First-principles data

4H-SiC (P6<sub>3</sub>mc, hexagonal), manganese substitutional on silicon, 4H polytype, charge 0, spin 3/2, on the hexagonal site of Si, about C3v symmetry, nucleus: C with 3 Si at 1.87 to 1.89 Å and 1 Mn at 1.97 Å, 1.97 Å from the atom with the most spin, mean of 3 alike / DD-PBE0 on HSE06 geometries (remark: may be spin-contaminated) / isotropic ¹³C hyperfine coupling constant: -16.7 MHz / ¹³C anisotropic hyperfine parameter b (A∥ = a + 2b): -3.25 MHz / spin density integrated over the atom's Voronoi cell: -0.113 electrons